DFT results

* tetragonal Heusler Rh$_{2}$CoSb: DFT-r2SCAN density 11.02 g/cm³, energy above competing phases 37 meV/atom, cohesive energy 4.78 eV/atom, states at Fermi level 0.30 per eV per atom
* rhombohedral Y$_{8}$C$_{3}$OSe$_{4}$ (space group R$\bar{3}$m): DFT-r2SCAN volume 19.7 Å³ per atom
* LaCd12Zn3NTe15 (space group R3m): HSEsol formation energy -0.56 eV per atom
* orthorhombic ScHf$_{3}$N$_{4}$ (space group Cmmm): DFT-r2SCAN elongation of the equilibrium shape 1.01, flatness of the equilibrium shape 1.01, mean surface energy of the equilibrium shape 1.66 J/m², formation energy of a 5 nm particle -1.830 eV per atom, sphericity of the equilibrium shape 0.81
* orthorhombic Zr$_{2}$Ti$_{19}$Al$_{39}$(101) surface (space group Pmm2): DFT-r2SCAN surface energy 1.95 J/m²
* TlAgCd2S4 (space group Pmn21), neutral Ag vacancy, Ag-rich: r²SCAN+rVV10 formation energy 1.30 eV
* monoclinic ordered ZnSn$_{0.5}$Si$_{0.5}$N$_{2}$(010) surface (space group Pc): r²SCAN+rVV10 surface energy 2.06 J/m²
* rhombohedral ZrFe$_{3}$(11$\bar{2}$6) surface (space group R$\bar{3}$m): DFT-r2SCAN surface energy 2.39 J/m²
* orthorhombic selenium dioxide (SeO$_{2}$) (space group Ama2): r²SCAN+rVV10 calculated least direct gap 4.18 eV
* monoclinic SrRu$_{3}$O$_{6}$ (space group C2/m): DFT-r2SCAN volume 13.5 Å³ per atom
* rhombohedral RbHf$_{2}$TiN$_{4}$ (space group R3m): DFT-r2SCAN density 8.71 g/cm³, cohesive energy 6.19 eV/atom, states at Fermi level 0.276 per eV per atom
* Mg5CdS6 (space group C2/m): DFT-r2SCAN formation energy -1.51 eV per atom